First-principles data

PET-OMat-S+D3(BJ) (machine-learned potential) predicts that GaSbSe4 [P-42c] (on the lattice of GaPSe4) (remark: doubtful: it relaxed to a cell whose proportions differ from the given one's by over 8%; without LO-TO splitting) has a highest Γ-point phonon frequency of 299 cm^-1. SCAN+rVV10 predicts that TaSnS3Te [P3m1] has a mean atomic volume of 22.6 Å3/atom. PBEsol gives Pd2Si [Fm-3m] a min. optical phonon freq. at Γ (imag. as negative) of 192.9 cm^-1. MS2 predicts that TiW2TaSi4 [Pmm2] (remark: doubtful) has a near-Fermi-level density of states (DOS, window half-width ≈ 0.2 eV) of 0.399 states/eV per atom.